Simulation summary

## Si0.5Ge0.5(100)-(2×1) slab with one H adsorbed on each atom of the surface dimers, bis(cyclopentadienyl)ruthenium adsorbed, 1.22 nm² cell
r2SCAN+rVV10 results
remark: one random arrangement of the alloy
minimum interatomic distance between Ru of the adsorbed molecule and H of the substrate surface: 3.18 Å

## a-SiO2 with a surface OH coverage of 4.1 per nm², bis(ethylcyclopentadienyl)ruthenium adsorbed on a full inhibitor layer of (dimethylamino)dimethyl(3,3,3-trifluoropropyl)silane (bound by SiMe2(C2H4CF3)(NMe2) + H* → SiC5H10F3* + C2H7N; 2.1 per nm²), less one molecule per cell,, 1.45 nm² cell
r2SCAN+rVV10 results
remark: one patch of a glass that a learned potential made; the slab has a lower form
minimum interatomic distance between Ru of the adsorbed molecule and H of the substrate surface: 2.60 Å
Δz of the precursor's Ru from the undisturbed layer's top heavy atom, positive above it: -2.1 Å
total Bader charge of the adsorbed molecule: 0.07 e

## OH-covered wurtzite CoO(0001) (5.7 bridging OH/nm²) as a model for the native oxide on Co, (1,3-cyclohexadiene)(p-cymene)ruthenium adsorbed, 1.40 nm² cell
r2SCAN+rVV10 results
minimum interatomic distance between Ru of the adsorbed molecule and H of the substrate surface: 2.61 Å
total Bader charge of the adsorbed molecule: 0.00 e